DFT results

According to HSE06+MBD-FI (on r2SCAN+rVV10's structures), tungstenite (tungsten disulfide) in P63/mmc, hexagonal (scheme: MBD-FI, parts: layers) has an exfoliation energy E_exf from HSE06 with the MBD-FI dispersion correction of 18.7 meV/Å².